Computed values

monoclinic GaIn2N4Y (#6), uniaxial ε_[001] = +2%, ε⊥ = 0 by LDA → electron effective mass 0.11 m_e